r²SCAN run on Cu2SiSeTe2 in Cmc2_1, (010) facet, thickness t = 7.0 Å finished: surface energy = 0.2 J/m²
r²SCAN run on Ga6AlP3As4 in Cm finished: lattice constant a = 6.828 Å, lattice constant b = 3.941 Å, lattice constant c = 22.66 Å
PBEsol run on MgSc4Al5 in P4/mmm, (101) facet, thickness t = 6.2 Å finished: work function = 3.8 eV
r²SCAN run on ordered Sn0.0625Ge0.75Si0.1875 in Pm, neutral Ge-on-Si antisite (site 3 of 3), supercell of 32 atoms finished: mean outward shift of the defect site's first shell of neighbours = 0.036 Å, largest shift of a host atom = 0.047 Å
HISS run on Nb2CSTe in P3m1, two-dimensional (2D) nanosheet, 3 layers thick finished: calculated band gap = 0.0 eV
HSE06 run on La2In in Pnma, (001) facet, thickness t = 19.5 Å (remark: doubtful: the cells may differ in a second way, such as a distortion that only some of them made, so their differences needn't come from the stated change) finished: density of states within about 0.2 eV of the Fermi level = 0.726 states/eV per atom
HISS run on magnesium orthosilicate in Fddd, (001) facet, thickness t = 8.1 Å (remark: doubtful: it includes the strain energy of another functional's geometry) finished: surface energy = 1.3 J/m²
PET-MAD-S 1.6 (machine-learned potential) run on TiMo2 in P-3m1 finished: shear modulus (Hill average) = 70.87 GPa, Young's modulus (Hill average) = 187.6 GPa, elastic constant C11 = 260.3 GPa, elastic constant C12 = 123.8 GPa, elastic constant C13 = 142.1 GPa, elastic constant C33 = 262.5 GPa
HISS run on Sr2V2O7, (110) film, about 12 Å thick (on the ordered crystal's own axes) finished: ionization potential = 7.9 eV
LDA run on Y5Ge3 in Fmmm, In substituting for Ge (9-fold site), 1 in 12 (remark: doubtful: it includes the strain energy of another functional's geometry) finished: substitution energy = 1.2 eV
PBEsol run on ordered AlP0.2Sb0.8 in I-4, neutral vacant Sb site, 40-atom host supercell, chemical potentials taken from the elemental phases finished: formation energy = 3.2 eV
r²SCAN run on InGa5N6 in C2, (100) facet, thickness t = 14.6 Å finished: surface energy = 1.9 J/m²
r²SCAN run on RbSr2BiO5 in Immm, substitutional S impurity at the O site (6-fold site), 1 out of 20 finished: lattice constant a = 4.392 Å, lattice constant b = 6.461 Å, lattice constant c = 11.49 Å, mean distance from the doped site to its 2 nearest neighbours = 2.492 Å, change in volume per atom = 5.059 %
HISS run on Ti2MnTe6 in C2/m finished: net magnetic moment = 0.4 μB per atom
HSE06 run on SrNiCu2 in R3m, (11-20) surface, 6.2 Å film finished: work function = 3.3 eV
GFN1-xTB (tight binding) run on Ga4Al2As5P in C222 finished: volume = 23 Å³ per atom